Zr3Cu4Si2 (space group P-62m) / phonons alone in PBEsol, at 300 K / mean free path of electrons at 300 K: 4.9 nm
Rh-Sn compound Rh₅Sn (space group Cmmm) / the Boltzmann equation for a metal (on r2SCAN's electron-phonon coupling, with PBEsol's spin-orbit correction) / mean free path of electrons at 300 K: 3.1 nm / phonon-limited resistivity at 300 K: 31.45 μΩ cm / resistivity at 300 K of a square wire 8 nm wide in r2SCAN, with any correction for spin-orbit coupling: 32.3 μΩ cm / Drude lifetime of the electrons at 300 K in r2SCAN, with any correction for spin-orbit coupling: 8.9 fs / ratio of the highest to the lowest resistivity by direction in r2SCAN, with any correction for spin-orbit coupling: 2.31 / phonon-limited resistivity at 300 K along the best direction in r2SCAN, with any correction for spin-orbit coupling: 24.59 μΩ cm
YB₂C₂ (space group P4/mbm) / phonons alone in PBEsol, at 300 K / mean free path of electrons at 300 K: 11.2 nm
tantalum molybdenum boride Ta₂MoB₂ (space group P4/mbm) / the Boltzmann equation for a metal (on r2SCAN's electron-phonon coupling, with PBEsol's spin-orbit correction) / mean free path of electrons at 300 K: 13.4 nm / phonon-limited resistivity at 300 K: 21.70 μΩ cm / resistivity at 300 K of a square wire 8 nm wide in r2SCAN, with any correction for spin-orbit coupling: 30.0 μΩ cm / Drude lifetime of the electrons at 300 K in r2SCAN, with any correction for spin-orbit coupling: 24.1 fs / ratio of the highest to the lowest resistivity by direction in r2SCAN, with any correction for spin-orbit coupling: 1.66 / phonon-limited resistivity at 300 K along the best direction in r2SCAN, with any correction for spin-orbit coupling: 15.95 μΩ cm
Ni7Zn2Ga3 (space group Fmmm) / phonons alone in PBEsol, at 300 K / mean free path of electrons at 300 K: 14.1 nm
magnesium ruthenium germanide Mg₂RuGe (space group P6₃/mmc) / phonons alone in PBEsol, at 300 K / mean free path of electrons at 300 K: 4.1 nm
Sm2Cu2Cd (space group P4/mbm) / phonons alone in PBEsol, at 300 K / mean free path of electrons at 300 K: 2.9 nm
calcium palladium germanide Ca₅Pd₆Ge₆ (space group Im3̄m) / phonons alone in r2SCAN, at 300 K / mean free path of electrons at 300 K: 12.0 nm / phonon-limited resistivity at 300 K in r2SCAN, with any correction for spin-orbit coupling: 19.11 μΩ cm
barium nickel germanide BaNiGe (space group Pnma) / phonons alone in PBEsol, at 300 K / mean free path of electrons at 300 K: 3.2 nm
ErNi4As2 (space group P42/mnm) / phonons alone in PBEsol, at 300 K / mean free path of electrons at 300 K: 5.9 nm
Ti6Sn2P (space group P-62m) / the Boltzmann equation for a metal (on r2SCAN's electron-phonon coupling, with PBEsol's spin-orbit correction) / mean free path of electrons at 300 K: 4.0 nm / phonon-limited resistivity at 300 K: 64.04 μΩ cm / resistivity at 300 K of a square wire 8 nm wide in r2SCAN, with any correction for spin-orbit coupling: 35.9 μΩ cm / Drude lifetime of the electrons at 300 K in r2SCAN, with any correction for spin-orbit coupling: 13.5 fs / ratio of the highest to the lowest resistivity by direction in r2SCAN, with any correction for spin-orbit coupling: 4.88 / phonon-limited resistivity at 300 K along the best direction in r2SCAN, with any correction for spin-orbit coupling: 30.09 μΩ cm
Zr₂CBi (space group P6₃/mmc) / phonons alone in PBEsol, at 300 K / mean free path of electrons at 300 K: 7.5 nm
bismuth scandium telluride BiSc₃Te₂ (space group R3̄m) / phonons alone in r2SCAN, at 300 K / mean free path of electrons at 300 K: 7.89 nm
Hf3ZrN4 (space group Pm-3m) / phonons alone in PBEsol, at 300 K / mean free path of electrons at 300 K: 6.2 nm
Hg-Pb compound HgPb₄ (space group R3̄m) / phonons alone in PBEsol, at 300 K / mean free path of electrons at 300 K: 4.8 nm
Pt2RhGe (space group Fmmm) / phonons alone in PBEsol, at 300 K / mean free path of electrons at 300 K: 2.8 nm
scandium hafnium antimonide Sc₃Hf₂Sb₃ (space group P6₃/mcm) / the Boltzmann equation for a metal (on r2SCAN's electron-phonon coupling, with PBEsol's spin-orbit correction) / mean free path of electrons at 300 K: 7.3 nm / phonon-limited resistivity at 300 K: 31.07 μΩ cm / resistivity at 300 K of a square wire 8 nm wide in r2SCAN, with any correction for spin-orbit coupling: 28.0 μΩ cm / Drude lifetime of the electrons at 300 K in r2SCAN, with any correction for spin-orbit coupling: 15.5 fs / ratio of the highest to the lowest resistivity by direction in r2SCAN, with any correction for spin-orbit coupling: 2.17 / phonon-limited resistivity at 300 K along the best direction in r2SCAN, with any correction for spin-orbit coupling: 19.89 μΩ cm
nickel nitride Ni₂N (space group P4/mmm) / phonons alone in PBEsol, at 300 K / mean free path of electrons at 300 K: 2.0 nm
La7Ni3 (space group P63mc) / phonons alone in PBEsol, at 300 K / mean free path of electrons at 300 K: 1.0 nm
Zr2PS2 (space group R-3m) / phonons alone in PBEsol, at 300 K / mean free path of electrons at 300 K: 3.4 nm
silver bromide AgBr₂ (space group C2/m) / phonons alone in PBEsol, at 300 K / mean free path of electrons at 300 K: 2.7 nm
bismuth scandium oxide BiSc₂O₂ (space group I4/mmm) / phonons alone in PBEsol, at 300 K / mean free path of electrons at 300 K: 6.7 nm
zirconium titanium oxide ZrTi₂O (space group Cmmm) / phonons alone in r2SCAN, at 300 K / mean free path of electrons at 300 K: 6.0 nm
Ti₂SnC MAX phase / the Boltzmann equation for a metal (on r2SCAN's electron-phonon coupling, with PBEsol's spin-orbit correction) / mean free path of electrons at 300 K: 9.9 nm / phonon-limited resistivity at 300 K: 14.30 μΩ cm / resistivity at 300 K of a square wire 8 nm wide in r2SCAN, with any correction for spin-orbit coupling: 20.7 μΩ cm / Drude lifetime of the electrons at 300 K in r2SCAN, with any correction for spin-orbit coupling: 16.3 fs / ratio of the highest to the lowest resistivity by direction in r2SCAN, with any correction for spin-orbit coupling: 2.66 / phonon-limited resistivity at 300 K along the best direction in r2SCAN, with any correction for spin-orbit coupling: 11.32 μΩ cm